Simulation summary

Σ5 (310)[001] symmetric tilt coincidence-site-lattice boundary in CsCl-type RuAl with Si occupying the Al site, substituting for Al 0.9 Å from the boundary plane, one solute atom per 0.84 nm² / r²SCAN (remark: not checked against measurements) / E$_{seg}$ relative to a substitutional site in bulk RuAl (negative if bound): 0.04 eV